Computed values

Within r²SCAN+rVV10, rhombohedral RbNa$_{2}$InBr$_{6}$ [R3, No. 146] is found to have an absolute value of eQV_zz/h at the indium nucleus of 13.8 MHz and a highest In NQR frequency of 2.30 MHz.